Calculations on Si on Hf's site near the interface of monoclinic HfO2(001) on amorphous SiO2 (1.3 Å into the monoclinic HfO2 from interface 1, at a site bonded to 7 O) with HSE06 (remark: one site in one model; a metastable level; this method missed its lab check; includes rebonding) yield an ε_opt(-1→0) above the m-HfO₂ VBM of 2.21 eV, an energy gained by relaxing the defect in charge state 0 from the geometry of charge state -1 of 3.26 eV and a configuration coordinate displacement ΔQ for the 0/-1 transition of 8.7 amu^½ Å.